Computed values

formula, symmetry, system, theory, remark, result
CaNi4O8, R-3m, "under biaxial strain of +1.5% in the (0001) plane, other dimensions fixed", LDA, -, DOS within ~0.4 eV of E_F 0.533 states/eV per atom; spin polarization near the Fermi level 19.32 %; largest atomic spin magnetic moment 1.381 μB
Li2PbGeTe3Se, Cm, -, MS2, doubtful: it includes the strain energy of another functional's geometry, formation energy from the elements -0.55 eV per atom
CaZn5Te6, P3m1, -, r2SCAN, -, formation energy from the elements -0.70 eV per atom
Sr4Te2Br3Cl, Cm, -, LDA, doubtful: it includes the strain energy of another functional's geometry, formation energy from the elements -2.19 eV per atom
beta-SeO2, Pmc21, -, r2SCAN+D3(BJ), -, lowest optical-branch frequency at the BZ center (negative for an imaginary mode) 45.86 cm⁻¹
RbKZnSn, P2_1/m, under biaxial strain of +3.6% in the (001) plane, CHGNet 0.3.0+D3(BJ) (machine-learned potential), doubtful: it relaxed to a cell whose proportions differ from the given one's by over 8%, energy relative to the unstrained structure 1.579 meV atom⁻¹; avg. in-plane stress (+ = tension) 0.187 GPa
rutile VO2, P4_2/mnm, external pressure of 5 GPa, HSE06, -, lowest optical-branch frequency at the BZ center (negative for an imaginary mode) -185.8 cm⁻¹
Ti2CP, P6_3/mmc, -, HSE06, -, DOS within ~0.2 eV of E_F 0.428 states/eV per atom
CdGa2Te2Se2, C2, -, PBEsol, -, formation energy from the elements -0.45 eV per atom
Sn3S5Se, P31m, under biaxial strain of -0.75% in the (0001) plane, HSE06+D3(BJ), -, computed band gap 2.09 eV
Ag2B, P63/mmc, -, SCAN, -, formation energy from the elements 0.76 eV per atom
KSrBiBr6, P312, -, r2SCAN, -, formation energy from the elements -1.75 eV per atom
Cr2MoVN4, P3m1, under biaxial strain of +2.4% in the (0001) plane, HSE06, -, V/N 8.8 Å³ per atom
Ti2Pt2GeSi, R3m, -1.5% uniaxial deformation along [0001], r2SCAN, -, energy relative to the unstrained structure 2.990 meV atom⁻¹; σ_uniaxial (tensile > 0) -3.681 GPa
MgZn3Se4, R3m, -, HSE06, without LO-TO splitting, highest phonon wavenumber at q = 0 (without LO–TO splitting) 319 cm⁻¹
ZrTi2Ni3Si3, P3m1, "under biaxial strain of +3% in the (0001) plane, other dimensions fixed", r2SCAN, -, computed smallest direct gap 1.163 eV
anticotunnite Li2S, -, under biaxial strain of -1.5% in the (100) plane, r2SCAN, -, lowest optical-branch frequency at the BZ center (negative for an imaginary mode) 95.71 cm⁻¹; mean high-frequency relative permittivity 4.117; directionally averaged long-wavelength refractive index 2.029
TaNi2Si2, I4/mmm, -, PBEsol, -, bulk modulus 218 GPa
Sn2O3, C2/m, under biaxial strain of +1% in the (001) plane, MACE-MPA-0+D3(BJ) (machine-learned potential), without LO-TO splitting, highest phonon wavenumber at q = 0 (without LO–TO splitting) 573 cm⁻¹
NbCuZn, Cmcm, -, HSE06, -, formation energy from the elements 0.09 eV per atom
CaY2TiO6, R3, -, evGW@r2SCAN, -, computed smallest direct gap 7.090 eV
Ga4AsBi3, I-42m, -, r2SCAN, -, V/N 29.4 Å³ per atom
RbAg2RhF6, R-3, -, PBEsol, -, computed smallest direct gap 1.536 eV
NaHgSbTe4, I-4, -, HSE12s, doubtful, reciprocal of the direction-averaged inverse hole effective mass 0.750 m_e
ZnIn2SnO6, R3, +1.2% uniaxial deformation along [0001], PBEsol, -, energy relative to the unstrained structure 0.854 meV atom⁻¹; σ_uniaxial (tensile > 0) 1.899 GPa
BeCd2S2Se, Imm2, -, PET-OMAD-S (machine-learned potential), -, bulk modulus 65 GPa
LuZrRu2, Fm-3m, -, PET-OMAD-S (machine-learned potential), -, bulk modulus 160 GPa
SnB2TiS6, R-3, -, SevenNet-l3i5 (machine-learned potential), -, Voigt–Reuss–Hill shear modulus 19.71 GPa; Hill-averaged Young's modulus 51.39 GPa; elastic modulus C11 91.52 GPa; elastic modulus C12 37.94 GPa; elastic modulus C13 26.01 GPa; elastic modulus C33 51.12 GPa
La3BiSe3, C2/m, -, HISS, -, computed smallest direct gap 1.661 eV; reciprocal of the direction-averaged inverse hole effective mass 0.338 m_e
Ti2Si3C5, R3m, -, PBEsol, -, static dielectric constant 17.9
Ti4ZnSiC2, P-6m2, -, r2SCAN, -, theoretical density 4.832 g/cm³; mean NN distance 2.271 angstrom; a 3.048 angstrom; unit cell dimension c 13.20 angstrom; avg. NN distance at the Zn site (12 neighbors) 2.949 angstrom
BaAgGa3, I-4m2, -, r2SCAN+rVV10, -, formation energy from the elements -0.43 eV per atom